Computed values

| Formula | Space group | System | Functional | Maximum stable charge state [e] | q_min (lowest stable charge state) [e] |
|---|---|---|---|---|---|
| ordered In0.5Al0.5P | P-4m2, #115 | substitutional Pt impurity at the Al site | DD-RSH-CAM | 1 | -2 |